Simulation summary

amorphous InGaZnO4 generated with a cooling rate of 270 K/ps, Ga atom (bonded to 4 O; 2.98 Å from the defect) at interstitial H (charge +1; as a hydroxyl; nearest metals Zn at 2.4 Å, Zn at 2.6 Å, In at 2.7 Å, Ga at 3.0 Å and In at 3.0 Å) | r2SCAN (remark: not checked against measurements; a learned potential made the glass; includes a lasting rearrangement of the glass; without the cell's charged background, about 0.2 eV higher per unit of positive charge; with the core hole its sign may differ) | initial-state Ga 1s binding-energy shift (relative to its element's mean in the defect-free film) -0.06 eV | initial-state Ga 1s binding-energy shift (relative to the same atom without the defect) 0.04 eV